Calculated properties

## Ta2W3C5 (P-6m2)
r2SCAN-L results
formation energy: -0.23 eV per atom

## Zr2TaSi2 (P4/mbm)
MS-B86bl results
formation energy: -0.82 eV per atom

## CeSbSc (I4/mmm, no. 139)
MACE-MPA-0 (machine-learned potential) results
formation energy: -0.75 eV per atom

## Al4FeIr2 (P4/mmm, no. 123)
OFR2 results
remark: doubtful: it includes the strain energy of another functional's geometry
formation energy: -0.65 eV per atom

## CoMoP2 (P63/mmc)
N12 results
remark: doubtful: it includes the strain energy of another functional's geometry
formation energy: -0.86 eV per atom

## Au2PdPt3Zn2 (I4mm, no. 107)
r²SCAN results
formation energy: -0.33 eV per atom

## CaMg2S3 (Immm, no. 71)
r²SCAN results
formation energy: -1.92 eV per atom

## Cu2NiSc3 (Cmmm, no. 65)
MACE-MPA-0 (machine-learned potential) results
formation energy: -0.35 eV per atom

## Ca2RaSb2 (P-3m1, no. 164)
PET-MAD-S 1.6 (machine-learned potential) results
formation energy: -1.23 eV per atom

## strontium trisulfide (P-421m, no. 113)
r²SCAN results
formation energy: -1.21 eV per atom

## Cd2HgMgSeTe3 (P1, no. 1)
GGA-PBEsol results
remark: doubtful: it relaxed to a cell whose proportions differ from the given one's by over 8%
formation energy: -0.45 eV per atom

## In5Nb2 (P4/mbm, no. 127)
r²SCAN results
formation energy: -0.13 eV per atom

## C2UW (Pnma, no. 62)
PBEsol+SOC results
remark: doubtful: it includes the strain energy of another functional's geometry
formation energy: -0.40 eV per atom

## O8P2Zn3 (P-1, no. 2)
SevenNet-l3i5 (machine-learned potential) results
formation energy: -1.91 eV per atom
experiment: O8P2Zn3 (phase not stated): formation enthalpy = -2892 kJ/mol (298 K)

## MgBeSnPbP4 (I-4)
HSE results
formation energy: -0.20 eV per atom

## Au2Nb (Cmcm, no. 63)
r²SCAN results
formation energy: -0.12 eV per atom

## KNaRbSb (P-3m1, no. 164)
MS1 results
remark: doubtful: it includes the strain energy of another functional's geometry
formation energy: -0.44 eV per atom

## Ga2MgSe3Te (C2, no. 5)
r²SCAN results
formation energy: -0.83 eV per atom

## LuFeNO (P4/mmm)
GGA-PBEsol results
formation energy: -1.46 eV per atom

## Ag2AsSe3 (Imm2, no. 44)
GGA-PBEsol results
formation energy: -0.03 eV per atom

## AgK2S4V (Fddd, no. 70)
LDA results
remark: doubtful: it includes the strain energy of another functional's geometry
formation energy: -1.08 eV per atom

## Ag2AsSe4Zn (I-4, no. 82)
GGA-PBEsol results
formation energy: -0.14 eV per atom

## NbSbZr (Pnma, no. 62)
MACE-MPA-0 (machine-learned potential) results
formation energy: -0.51 eV per atom

## HfSiTa (P4/mbm, no. 127)
AM05 results
formation energy: -0.73 eV per atom

## InSb2Se (R3m)
SevenNet-l3i5 (machine-learned potential) results
remark: doubtful: it includes the strain energy of another functional's geometry
formation energy: -0.18 eV per atom

## NiRh5 (P4/mmm, no. 123)
vdW-DF2 results
remark: doubtful: it includes the strain energy of another functional's geometry
formation energy: 0.16 eV per atom

## Ni2Pd4SnSr2 (C2, no. 5)
HSE results
formation energy: -0.45 eV per atom

## Ag2Al2SSe3 (C2)
HSE results
formation energy: -0.80 eV per atom

## Co2NiAu6Ga6 (R3)
GGA-PBEsol results
formation energy: -0.11 eV per atom

## AgAuBaF12 (Pmm2, no. 25)
mBEEF results
remark: doubtful: it includes the strain energy of another functional's geometry
formation energy: -1.64 eV per atom

## rutile MgF2 (P42/mnm)
r²SCAN results
formation energy: -3.83 eV per atom
experiment: formation enthalpy = -1123.4 kJ/mol, or -3.8811 eV/atom (298 K)

## As4CsKNa10 (C2/m, no. 12)
PBEsol+D3(BJ) results
remark: doubtful: it includes the strain energy of another functional's geometry
formation energy: -0.39 eV per atom